First-principles data

formula	case	method	remark	result
clean TiN(100) surface	surface Ti atom (bonded to 5 N, and to C of the adsorbate; 0.1 Å below the adsorbate-free surface's top heavy atom) beside intact adsorbed AlEt3, θ = 0.86 nm⁻²	PBEsol ΔSCF on r²SCAN+rVV10 geometries	its lab check passed, but had no case like this	core-level Ti 2p3/2 binding-energy shift (relative to the substrate's own line) 0.03 eV
bare C54-TiSi2(001)	surface Ti atom (bonded to H and 8 Si, and to Si of the adsorbate; level with the adsorbate-free surface's top heavy atom) beside reacted SiH2I2 (split into SiH2 (on Si and Ti) and 2 × I (on Ti)), coverage 0.64 per nm²	PBEsol ΔSCF on r²SCAN+rVV10 geometries	its lab check passed, but had no case like this; the thin slab distorts; the surface is metastable, as it has a lower form; other products may be lower	core-level Ti 2p3/2 binding-energy shift (relative to the substrate's own line) 0.46 eV
pristine (101) facet of anatase TiO₂	surface Ti atom (bonded to 5 O, and to Cl of the adsorbate; 0.7 Å below the adsorbate-free surface's top heavy atom; one of 3 alike) beside the adsorbed product of the step HfCl4 → HfCl3* + Cl*, θ = 0.86 nm⁻²	r²SCAN ΔSCF on r²SCAN+rVV10 geometries	its lab check passed, but had no case like this; the product may have lower forms; less sure, as electrons probably drifted into a level that the hole pulls down; less sure for a transition metal in a compound	core-level Ti 2p3/2 binding-energy shift (relative to the substrate's own line) 0.04 eV; final-state (screening) part of the Ti 2p3/2 shift (relative to the substrate's own line) 0.08 eV